First-principles data

With PET-OMAD-S (machine-learned potential), we obtain for Rb4HCl2Br in P2/m, No. 10 (-1% uniaxial strain parallel to [100]) an E_strained − E_unstrained of 0.151 meV/atom and a uniaxial stress (tension positive) of -0.141 GPa.